Ru3Pd3Al5Sn intermetallic (Cmm2) by DFT (PBEsol) -> DOS within ~0.4 eV of E_F 0.260 states/eV per atom
Ag3Au3In2 intermetallic (C2), +1% biaxial strain in the (001) plane by DFT (r2SCAN) (remark: doubtful) -> DOS within ~0.4 eV of E_F 0.311 states/eV per atom, strain energy 0.922 meV atom⁻¹
Pd3Ni4 intermetallic (Imm2), no spin by hybrid DFT (HSE06) -> DOS within ~0.4 eV of E_F 0.985 states/eV per atom
Cr4ZrSe8 (P-3m1), spins ferromagnetic by DFT (r2SCAN) -> DOS within ~0.4 eV of E_F 0.301 states/eV per atom, near-E_F spin polarization 55.25 %, largest atomic spin magnetic moment 2.808 Bohr magnetons